Computed values

Q: What does HSE06 hybrid DFT give for Al<sub>4</sub>Ge<sub>3</sub>O<sub>12</sub> (space group C2/m)?
A: The calculated lowest direct bandgap is 4.84 eV.